{"compound": "Co3Si", "space_group": "P63/mmc", "system": "Li substituting for Si, 25% Li", "method": "optB88-vdW", "electronic DOS in a window of about ±0.4 eV centered on the Fermi energy [states/eV per atom]": 1.320, "spin polarization around the Fermi energy [%]": -53.53, "total magnetic moment per cell [μ_B]": 13.9, "highest spin moment of any atom [μ_B]": 1.397}
{"compound": "Sr₃In₇Ga₄", "space_group": "No. 2", "system": "neutral In vacancy (VIn) (4-fold site), 28-atom supercell", "method": "MS1", "electronic DOS in a window of about ±0.4 eV centered on the Fermi energy [states/eV per atom]": 0.374}